Crystal; Symmetry; Case; Theory; Remark; Result
rhombohedral GaSrB2O6; R-3, No. 148; -; MACE-MPA-0 (machine-learned potential); -; "elastic constant C44 29.90 GPa; Poisson's ratio (Hill average) 0.348; longitudinal speed of sound in a polycrystal 6.261 km/s; transverse speed of sound in a polycrystal 3.025 km/s; elastic Debye temperature 443.4 K"
rhombohedral SnIn2Cu4Ca; R-3m, No. 166; -; PET-OMat-S (machine-learned potential); -; "elastic constant C44 3.80 GPa; Poisson's ratio (Hill average) 0.408; longitudinal speed of sound in a polycrystal 3.170 km/s; transverse speed of sound in a polycrystal 1.250 km/s; elastic Debye temperature 155.9 K"
rhombohedral MoO2; R3m, No. 160; -; MACE-MPA-0+D3(BJ) (machine-learned potential); -; "elastic constant C44 8.29 GPa; Poisson's ratio (Hill average) 0.227"
tetragonal AlCu2Mo; P4/mmm, No. 123; -; PET-OMat-S (machine-learned potential); -; "elastic constant C44 132.1 GPa; Poisson's ratio (Hill average) 0.306; longitudinal speed of sound in a polycrystal 5.795 km/s; transverse speed of sound in a polycrystal 3.063 km/s; elastic Debye temperature 429.9 K"
rhombohedral Zn2Hg2CdSe5; R3m, No. 160; R3m ordering, 12% unlike pairs; PET-MAD-S 1.6+D3(BJ) (machine-learned potential); -; "elastic constant C44 15.93 GPa; highest zone-centre vibration of the computed cell 229.9 cm⁻¹; energy relative to the R3m order with 0% unlike pairs -0.258 meV/atom; Poisson's ratio (Hill average) 0.349; longitudinal speed of sound in a polycrystal 3.431 km/s; transverse speed of sound in a polycrystal 1.650 km/s"
tetragonal AlPt7Ge2; I4/mmm, No. 139; -; PET-OMat-S (machine-learned potential); -; "elastic constant C44 67.24 GPa; Poisson's ratio (Hill average) 0.358; longitudinal speed of sound in a polycrystal 4.107 km/s; transverse speed of sound in a polycrystal 1.930 km/s; elastic Debye temperature 255.3 K"
Fe7Al2; P-3m1; -; MEAM (force field); -; "elastic constant C44 69.01 GPa; Poisson's ratio (Hill average) 0.277; longitudinal speed of sound in a polycrystal 6.108 km/s; transverse speed of sound in a polycrystal 3.395 km/s; elastic Debye temperature 492.0 K"
tetragonal Al2ZnLaGe; I4mm, No. 107; -; PET-OMAD-S (machine-learned potential); -; "elastic constant C44 22.14 GPa; Poisson's ratio (Hill average) 0.346; longitudinal speed of sound in a polycrystal 4.299 km/s; transverse speed of sound in a polycrystal 2.085 km/s; elastic Debye temperature 259.8 K"
Pt6FeIr; P-3m1; -; MACE-MPA-0 (machine-learned potential); -; "elastic constant C44 44.15 GPa; Poisson's ratio (Hill average) 0.368; longitudinal speed of sound in a polycrystal 4.183 km/s; transverse speed of sound in a polycrystal 1.913 km/s; elastic Debye temperature 259.2 K"
Ta2MnIn; P4/mmm; -; PET-OMat-S (machine-learned potential); -; "elastic constant C44 60.64 GPa; Poisson's ratio (Hill average) 0.343; longitudinal speed of sound in a polycrystal 4.221 km/s; transverse speed of sound in a polycrystal 2.064 km/s; elastic Debye temperature 267.1 K"
Ni3Co4Al; P4/mmm; -; MACE-MPA-0 (machine-learned potential); -; "elastic constant C44 122.0 GPa; Poisson's ratio (Hill average) 0.301; longitudinal speed of sound in a polycrystal 6.131 km/s; transverse speed of sound in a polycrystal 3.269 km/s; elastic Debye temperature 486.1 K"
hexagonal NbZr3Sb2As2; P-6m2, No. 187; -; SevenNet-0 (machine-learned potential); -; "elastic constant C44 55.75 GPa; Poisson's ratio (Hill average) 0.395; longitudinal speed of sound in a polycrystal 4.156 km/s; transverse speed of sound in a polycrystal 1.734 km/s; elastic Debye temperature 208.9 K"
Ga2PAs; R-3m; -; GFN1-xTB (tight binding); -; "elastic constant C44 29.29 GPa; Poisson's ratio (Hill average) 0.274; Vickers hardness (empirical estimate) 4.297 GPa; longitudinal speed of sound in a polycrystal 4.679 km/s; transverse speed of sound in a polycrystal 2.611 km/s; elastic Debye temperature 298.4 K"
trigonal FeMgRbCsH6; P3m1, No. 156; -; PET-OMat-S (machine-learned potential); -; "elastic constant C44 4.28 GPa; Poisson's ratio (Hill average) 0.276; longitudinal speed of sound in a polycrystal 3.360 km/s; transverse speed of sound in a polycrystal 1.869 km/s; elastic Debye temperature 244.3 K"
Cd2SeTe; R3m; on the lattice of Hg2SeTe; Stillinger-Weber (force field); -; "elastic constant C44 22.32 GPa; Poisson's ratio (Hill average) 0.280; longitudinal speed of sound in a polycrystal 3.695 km/s; transverse speed of sound in a polycrystal 2.041 km/s; elastic Debye temperature 215.9 K"
tetragonal Al3Rh3PtCo; P4mm, No. 99; -; r²SCAN; -; "elastic constant C44 122.3 GPa; Poisson's ratio (Hill average) 0.285; longitudinal speed of sound in a polycrystal 5.970 km/s; transverse speed of sound in a polycrystal 3.274 km/s; elastic Debye temperature 460.9 K"
tetragonal GaIn4N5; I4/m, No. 87; -; GFN1-xTB (tight binding); -; "elastic constant C44 50.98 GPa; Poisson's ratio (Hill average) 0.254; longitudinal speed of sound in a polycrystal 5.376 km/s; transverse speed of sound in a polycrystal 3.089 km/s; elastic Debye temperature 427.8 K"
AgCu2Bi4; R-3m; -; PET-OMat-S (machine-learned potential); -; "elastic constant C44 16.83 GPa; Poisson's ratio (Hill average) 0.424; longitudinal speed of sound in a polycrystal 2.603 km/s; transverse speed of sound in a polycrystal 0.943 km/s; elastic Debye temperature 108.6 K"
tetragonal InMgCu2Ag2Sc2; P-4m2, No. 115; -; PET-MAD-S 1.6 (machine-learned potential); -; "elastic constant C44 50.89 GPa; Poisson's ratio (Hill average) 0.340; longitudinal speed of sound in a polycrystal 4.324 km/s; transverse speed of sound in a polycrystal 2.129 km/s; elastic Debye temperature 272.9 K"
rhombohedral Hg3MgS2Se2; R3m, No. 160; -; SevenNet-l3i5 (machine-learned potential); -; "elastic constant C44 12.36 GPa; Poisson's ratio (Hill average) 0.357; longitudinal speed of sound in a polycrystal 3.184 km/s; transverse speed of sound in a polycrystal 1.501 km/s; elastic Debye temperature 165.7 K"
tetragonal CdMnSc2C; P4/mmm, No. 123; -; PET-OMat-S (machine-learned potential); not the ground state; "elastic constant C44 68.55 GPa; Poisson's ratio (Hill average) 0.222; longitudinal speed of sound in a polycrystal 5.978 km/s; transverse speed of sound in a polycrystal 3.574 km/s; elastic Debye temperature 466.2 K"
trigonal PdCo2Si2; P3m1, No. 156; -; PET-OMat-S (machine-learned potential); -; "elastic constant C44 74.89 GPa; Poisson's ratio (Hill average) 0.425"
tetragonal PdFe2B2; P4/mbm, No. 127; -; PBEsol; -; "elastic constant C44 151.9 GPa; Poisson's ratio (Hill average) 0.330; longitudinal speed of sound in a polycrystal 6.557 km/s; transverse speed of sound in a polycrystal 3.301 km/s; elastic Debye temperature 523.7 K"
trigonal SnInO3; P-31m, No. 162; -; SevenNet-l3i5 (machine-learned potential); -; "elastic constant C44 9.68 GPa; Poisson's ratio (Hill average) 0.356; longitudinal speed of sound in a polycrystal 4.336 km/s; transverse speed of sound in a polycrystal 2.050 km/s; elastic Debye temperature 262.9 K"
trigonal Hg3Be3SeTe5; P3m1, No. 156; -; MACE-MPA-0 (machine-learned potential); -; "elastic constant C44 12.70 GPa; Poisson's ratio (Hill average) 0.339; longitudinal speed of sound in a polycrystal 3.278 km/s; transverse speed of sound in a polycrystal 1.619 km/s; elastic Debye temperature 177.2 K"
tetragonal PbSrBa; P4/nmm, No. 129; -; PET-OMat-S (machine-learned potential); -; "elastic constant C44 8.35 GPa; Poisson's ratio (Hill average) 0.260; longitudinal speed of sound in a polycrystal 2.477 km/s; transverse speed of sound in a polycrystal 1.411 km/s; elastic Debye temperature 131.5 K"
tetragonal Ru4VTi3; P4/mmm, No. 123; -; MACE-MPA-0 (machine-learned potential); -; "elastic constant C44 88.93 GPa; Poisson's ratio (Hill average) 0.323; longitudinal speed of sound in a polycrystal 6.520 km/s; transverse speed of sound in a polycrystal 3.331 km/s; elastic Debye temperature 457.4 K"
tetragonal Au2Pd9W; I4/mmm, No. 139; -; MACE-MPA-0 (machine-learned potential); -; "elastic constant C44 87.10 GPa; Poisson's ratio (Hill average) 0.338; longitudinal speed of sound in a polycrystal 4.300 km/s; transverse speed of sound in a polycrystal 2.128 km/s; elastic Debye temperature 283.5 K"
K5HF4; R-3m; -; PET-MAD-S 1.6 (machine-learned potential); -; "elastic constant C44 22.82 GPa; Poisson's ratio (Hill average) 0.235; longitudinal speed of sound in a polycrystal 4.815 km/s; transverse speed of sound in a polycrystal 2.835 km/s; elastic Debye temperature 348.3 K"
trigonal Hg2Zn2SSe3; P3m1, No. 156; at the lattice parameters of Cd2Hg2SSe3; PBEsol; -; "elastic constant C44 18.04 GPa; Poisson's ratio (Hill average) 0.249; longitudinal speed of sound in a polycrystal 3.142 km/s; transverse speed of sound in a polycrystal 1.815 km/s; elastic Debye temperature 198.2 K"
tetragonal SnTi8; I4/mmm, No. 139; -; PET-MAD-S 1.6 (machine-learned potential); -; "elastic constant C44 77.32 GPa; Poisson's ratio (Hill average) 0.291; longitudinal speed of sound in a polycrystal 5.585 km/s; transverse speed of sound in a polycrystal 3.032 km/s; elastic Debye temperature 386.0 K"
hexagonal Sn3Pd2U; P6/mmm, No. 191; -; PET-OMat-S (machine-learned potential); not the ground state; "elastic constant C44 16.44 GPa; Poisson's ratio (Hill average) 0.377; longitudinal speed of sound in a polycrystal 3.346 km/s; transverse speed of sound in a polycrystal 1.487 km/s; elastic Debye temperature 176.4 K"